Calculated properties

crystal & space group & theory & result \\
\hline
Ba3Fe2Sc2GePO5 & I4mm & DFT (r2SCAN) & bulk modulus 87 GPa \\
AuIn2GaO5 & R3m & DFT (r2SCAN) & density 8.22 g/cm³; energy above competing phases 19 meV/atom; cohesive energy 4.41 eV/atom \\